With DD-PBE0 on HSE06 geometries, we obtain for Wᵢ in Si (silicon) (charge +1, spin 1/2, about C3v symmetry, nucleus: Si with 4 Si at 2.35 to 2.36 Å, 4.53 Å from the atom with the most spin, mean of 3 alike) (remark: sensitive to the k-mesh; the isotropic part lacks core polarization) an isotropic ²⁹Si hyperfine coupling a of -9.06 MHz and an axial ²⁹Si hyperfine coupling b (A∥ = a + 2b) of -0.43 MHz.
With HSE06, we obtain for Si_Hf–V_O in monoclinic hafnium oxide (P2₁/c) (charge +1, spin 1/2, on the O site with 3 Hf at a mean 2.08 Å, about C1 symmetry, nucleus: Si with 4 O at 1.67 to 1.72 Å, part of the defect, 3.33 Å from the atom with the most spin) (remark: this charge is never the stable one; the isotropic part lacks core polarization) an isotropic ²⁹Si hyperfine coupling a of 2.02 MHz and an axial ²⁹Si hyperfine coupling b (A∥ = a + 2b) of -0.40 MHz.